Simulation summary

With RPBE//rev-vdW-DF2, we obtain for the reaction RhCl(PF3)2* → Rh(PF3)2* + Cl* on Rh(211) precovered with 7.3 CO per nm² (1.78 nm² cell) (remark: it may split as it lands) an activation barrier relative to the adsorbed reactant of 0.04 eV.